First-principles data

ordered Ga₀.₅Al₀.₃₇₅In₀.₁₂₅As₀.₇₅P₀.₂₅ in Cm by WC → calculated direct band gap 0.990 eV
Ba₂Mg₂Sb₂O in I4/mmm by hybrid DFT (HSE06) → calculated direct band gap 0.643 eV
ordered Al₀.₅Ga₀.₅N in R3̄m by evGW0@r2SCAN → calculated direct band gap 4.564 eV
CsCdN₃O₆ in R3 by GW (G0W0 from PBE) → calculated direct band gap 5.109 eV